With AM05, we obtain for orthorhombic TaGeSi in F222, orthorhombic a density of states N(E) averaged over approximately E_F ± 0.2 eV of 0.287 states/eV per atom.